Computed values

Q: What does DFT-HSE06 give for MgCrO4 (Cmcm) (temperature: 300)?
A: The lattice contribution to the thermal conductivity at 300 K, maximum over all directions (Boltzmann transport, HSE06) is 10.84 W/(m K), the direction-averaged LTC in the isotopically pure limit at 300 K (phonon BTE at the HSE06 level) is 7.76 W/(m K), the relative weight of the four-phonon channel in the scattering of phonons that carry heat, from HSE06-based Boltzmann transport at 300 K is 9.5 %, the MFP below which phonons contribute 50% of κ_lat at 300 K (HSE06, BTE) is 18.5 nm, the 300 K lattice thermal conductivity (LTC) along a from the Peierls–Boltzmann equation using HSE06 is 10.84 W/(m K) and the phononic thermal conductivity κ_ph parallel to the crystallographic b axis at 300 K from the BTE at the HSE06 level is 6.65 W/(m K).

Q: What does DFT-HSE06 give for CsSbTeO6 (Imma)?
A: The lattice contribution to the thermal conductivity at 300 K, maximum over all directions (Boltzmann transport, HSE06) is 7.01 W/(m K).